{"formula": "LiYMgWO6", "sg": "P21", "xc": "PBE0", "formation energy [eV/atom]": -2.78}
{"formula": "Ga2Ge2O7", "sg": "P21/c", "xc": "DFT (r2SCAN)", "formation energy [eV/atom]": -1.86}
{"formula": "titanium aluminum carbide TiAl4C4", "sg": "P-3m1", "xc": "DFT (r2SCAN)", "formation energy [eV/atom]": -0.33}
{"formula": "scandium titanium arsenide ScTiAs", "sg": "P4/nmm", "xc": "r2SCAN+rVV10", "formation energy [eV/atom]": -1.14}
{"formula": "BaAgSF", "sg": "P4/nmm", "xc": "r2SCAN+rVV10", "formation energy [eV/atom]": -2.30}
{"formula": "hexagonal TbPdAl", "xc": "DFT (r2SCAN)", "formation energy [eV/atom]": -0.92}
{"formula": "NOBr", "sg": "P21/c", "xc": "optB86b-vdW", "formation energy [eV/atom]": -0.01}
{"formula": "La2Mn2Si2N", "sg": "C2/m", "xc": "DFT (r2SCAN)", "formation energy [eV/atom]": -0.85}